crystal & symmetry & system & method & remark & result \\
\hline
PbGeSi2O8 & P3m1, no. 156 & - & LDA & - & calculated lowest direct band-gap energy E_dir 0.858 eV \\
CrNbS4 & P-6m2, no. 187 & - & PBE & doubtful & DOS within ~0.2 eV of EF 0.484 states/eV per atom \\
Ni9Al3C & P4/mmm & at 6 GPa & AM05 & - & DOS within ~0.4 eV of EF 0.625 states/eV per atom \\
HfNiSi & F-43m & - & PET-OMat-S+D3(BJ) (machine-learned potential) & - & compression modulus 166 GPa \\
KCuCrN2 & P-4m2, no. 115 & - & PBE & - & net magnetization 0.4 Bohr magnetons per atom \\
TaNbSe5 & Cm, no. 8 & - & PBE & - & calculated Eg 0.5 eV \\
GdHgPb & P63/mmc, no. 194 & - & MACE-MPA-0 (machine-learned potential) & - & volume per atom 27 Å3/atom \\
MgZnO2 & P3m1, no. 156 & +3% (0001) biaxial strain & PBE & - & E_strain 12.35 meV per atom; half-trace of the in-plane stress tensor (compression negative) 5.045 GPa \\
VCl & Fm-3m & - & PBEsol & not the ground state & net magnetization 1.7 Bohr magnetons per atom \\
Ga2AsSb & P3m1, no. 156 & at the lattice parameters of In2AsSb & PET-MAD-S 1.6 (machine-learned potential) & - & lowest optical phonon frequency at Γ (imaginary shown as negative) 62.29 1/cm \\
Hf2SSe3 & P3m1, no. 156 & - & MACE-MPA-0+D3(BJ) (machine-learned potential) & - & arithmetic mean of the Voigt and Reuss shear moduli 24.87 GPa; modulus of elasticity (Hill average) 60.00 GPa; C11 122.8 GPa; C12 18.17 GPa; C13 6.94 GPa; C33 41.01 GPa \\
ZrTiSiGe & Pm, no. 6 & - & PET-MAD-S 1.6 (machine-learned potential) & - & formation energy per atom -0.8 eV/atom \\